First-principles data

crystal & symmetry & system & method & net moment [μB per atom] \\
\hline
FeCoNi$_2$ & P4/mmm & biaxially strained by +1% in the (001) plane & DFT-LDA & 1.31 \\